Computed values

[rev-vdW-DF2] clean hexagonal La2O3(0001), ordered monolayer of the phosphonic acid C8H19O3P (R-PO(OH)2 → RPO3H* + H*, R = octyl, H* on a surface anion), 2.99 molecules per square nanometre, with 2 in the computational cell (remark: protons moved, so the layer isn't quite the equation's product; includes a rearrangement of the surface): total number of gauche linkages in the tails = 0 per cell, average number of bonds to the surface = 6.5 per molecule, average O–La bond length (molecule–surface) = 2.67 Å